First-principles data

Formula, Symmetry, Functional, Result
tetragonal Ba₂VS₂Se₂, I4/mmm, DFT-r2SCAN, "ρ 4.971 g/cm³; average nearest-neighbour interatomic distance 2.707 angstrom; lattice parameter a 4.706 angstrom; length of lattice vector c 16.52 angstrom; ⟨d_NN⟩ (V site, 6-fold coordination) 2.456 angstrom"
Cu2Hg2In2TeS5, P1, DFT-r2SCAN, ρ 5.980 g/cm³; average nearest-neighbour interatomic distance 2.394 angstrom; lattice parameter a 7.068 angstrom; cell parameter along the b axis 7.085 angstrom; length of lattice vector c 7.106 angstrom; average bond length from Te to its 4 closest atoms 2.657 angstrom